First-principles data

LiNbO₃ (lithium metaniobate) (space group C2/m) by LAK → hole effective mass (harmonic mean over directions) 1.516 m_e
B1 In1 N2 (space group P3m1) by DFT-PBEsol → hole effective mass (harmonic mean over directions) 0.375 m_e
cubic Cs3Sb (space group Fm-3m), -3% uniaxial strain along [110] by DFT-PBE (remark: doubtful) → hole effective mass (harmonic mean over directions) 0.695 m_e
Cs4 S4 Sn1 (space group P4̄3m) by mBJ (remark: doubtful) → hole effective mass (harmonic mean over directions) 2.857 m_e
C2 Hf1 Si1 (space group R3m) by DFT-r2SCAN (remark: doubtful) → hole effective mass (harmonic mean over directions) 1.092 m_e
Cd1 Mg1 O3 Zn1 (space group P3m1), +1% (112̄0) biaxial strain by PBE+D3(BJ) → hole effective mass (harmonic mean over directions) 1.088 m_e
Ge2 N4 Si1 (space group P2₁/m), applied [001]–[010] shear of +3% by DFT-PBE → hole effective mass (harmonic mean over directions) 1.390 m_e, strain energy 2.529 meV/atom, shear stress τ 2.249 GPa
Li2BiNbO6 (space group R-3) by DFT (LDA) → hole effective mass (harmonic mean over directions) 2.170 m_e
M'-yttrium orthotantalate by DFT-PBE → hole effective mass (harmonic mean over directions) 2.086 m_e
B2 In1 N3 (space group P6₃/mcm) by r2SCAN+rVV10 → hole effective mass (harmonic mean over directions) 1.089 m_e
YF₃ (yttrium(III) fluoride) (space group Pnma) by DFT-PBE (remark: doubtful) → hole effective mass (harmonic mean over directions) 6.031 m_e
Al2 O6 Si1 Zn1 (space group P3̄m1) by PBE+D3(BJ) → hole effective mass (harmonic mean over directions) 1.367 m_e